First-principles data

- AlIn2GaO6 [R3]: PBEsol (remark: doubtful) hole mass (harmonic mean over directions) 1.873 m_e
- Cd1 Cu4 S8 Sn2 Zn1 [P-42m], vanadium-on-Sn substitution (site 2 of 2), site fraction 1/4: PBEsol lattice constant a 5.429 Å, lattice constant c 10.71 Å, mean distance from the doped site to its 4 nearest neighbours 2.249 Å, change in volume per atom -2.069 %
- Ti1 W1(100) surface [Cmmm], 9.4 Å thick film: PBE (remark: doubtful: it includes the strain energy of another functional's geometry) surface energy 2.7 J/m²
- Al4 Ba1 [I4/mmm], neutral vacant Al site (Va_Al) (4-fold site), (001)-oriented, in-plane biaxial strain of +1.5%, supercell size 25 atoms: PBEsol density of states within about 0.4 eV of the Fermi level 0.327 states/eV per atom
- WCu5 [P6322]: PBEsol lowest optical phonon at the zone centre (negative if imaginary) 50.24 cm⁻¹
- Sc3Al2N5 [R-3m], neutral Al vacancy, 40-atom cell, from the pure elements: PBE formation energy 7.8 eV
- Zr2SSe2Te [Pm], sheet, 2 layers: PBE+D3(BJ) calculated band gap 0.0 eV
- NbSi3C4 [P3m1]: PBEsol (remark: without LO-TO splitting) highest zone-center phonon 834 cm⁻¹
- Ge1 Sb2 Se4 [R3m]: PBEsol calculated widest gap near the Fermi level 0.206 eV, calculated gap between filled and empty levels 0.206 eV
- Mg1 Pb2 [P-6m2]: r²SCAN (remark: doubtful) density of states within about 0.4 eV of the Fermi level 0.378 states/eV per atom
- C2 Nb1 Ta1 [P-6m2]: PBE density of states within about 0.4 eV of the Fermi level 0.374 states/eV per atom
- Ge1 Hf2 O6 Sn1, Zr-on-Hf substitution (Zr_Hf) in a sheet, site fraction 1/6: LAK calculated widest gap near the Fermi level 3.528 eV, calculated gap between filled and empty levels 3.528 eV